Crystal & Symmetry & Method & Remark & Formation energy [eV per atom] \\
\hline
MoReS$_{3}$Se & No. 156 & MACE-MPA-0 (machine-learned potential) & doubtful: it includes the strain energy of another functional's geometry & -0.51 \\
InGaSb2 & P3m1 & PBE+D3 & doubtful: it includes the strain energy of another functional's geometry & -0.11 \\